Q: What does HSE give for an O vacancy with added N near the interface of amorphous SiO2 on amorphous InGaZnO4 (model 2) (2.3 Å into the amorphous InGaZnO4 from interface 1) (remark: one site in one model; the defect moves or rebonds away from this site; an unsure charge correction; a lower structure may be missing; not checked against measurements)?
A: The binding energy with respect to atomic N (positive = exothermic binding) at E$_{F}$ = E$_{V}$ of amorphous InGaZnO$_{4}$ is 7.21 eV and the nitrogen binding energy (positive when bound, relative to the free atom) for a midgap Fermi level in amorphous InGaZnO$_{4}$ is 3.28 eV.

Q: What does HISS give for the N-decorated V_As near the interface between Al$_{2}$O$_{3}$ and cation-terminated In$_{0.5}$Ga$_{0.5}$As(001) (d = 2.0 Å into In$_{0.5}$Ga$_{0.5}$As, measured from interface 1 (Al$_{2}$O$_{3}$ on the upper, cation-terminated (001) face of In$_{0.5}$Ga$_{0.5}$As)) (remark: one site in one model; includes a wider rearrangement of the stack; not checked against measurements)?
A: The E$_{bind}$ of N (isolated-atom reference, positive = stable against loss of the atom), same charge 0 with and without the atom is 5.32 eV, the E$_{b}$ vs. free N atom (E$_{F}$ = E$_{V}$ of In$_{0.5}$Ga$_{0.5}$As, positive when bound) is 4.41 eV, the binding energy relative to an isolated N atom with the Fermi level at midgap of In$_{0.5}$Ga$_{0.5}$As (positive = bound) is 4.82 eV and the energy cost of removing the bound N as a free atom with E$_{F}$ at the conduction band edge of In$_{0.5}$Ga$_{0.5}$As is 5.23 eV.

Task: estimate the HISS result for a V_O–N pair near the monoclinic HfO$_{2}$(001)/amorphous SiO$_{2}$ heterointerface (located in the monoclinic-phase HfO$_{2}$, 5.9 Å off interface #1) (remark: one site in one model; a nearby site is lower; a lower state of another sort isn't counted; not checked against measurements).
Answer: binding energy (positive if bound) relative to a free N atom (Fermi level at the VBM of monoclinic HfO2) 5.63 eV

Q: What does r²SCAN give for an O vacancy with added N near the interface of HfO2/SiO2 on Si0.75Ge0.25(001) strained to Si (0.1 Å inside the amorphous SiO$_{2}$ layer, measured from interface 1 with the upper (001) face of Si$_{0.75}$Ge$_{0.25}$) (remark: one site in one model; not checked against measurements)?
A: The E$_{bind}$ of N (isolated-atom reference, positive = stable against loss of the atom), same charge 0 with and without the atom is 5.50 eV, the E$_{bind}$ of N (isolated-atom reference, positive = stable against loss of the atom), same charge -1 with and without the atom is 7.89 eV, the E$_{b}$ vs. free N atom (E$_{F}$ = E$_{V}$ of Si$_{0.75}$Ge$_{0.25}$, positive when bound) is 5.50 eV, the binding energy relative to an isolated N atom with the Fermi level at midgap of Si$_{0.75}$Ge$_{0.25}$ (positive = bound) is 5.69 eV and the energy cost of removing the bound N as a free atom with E$_{F}$ at the conduction band edge of Si$_{0.75}$Ge$_{0.25}$ is 5.97 eV.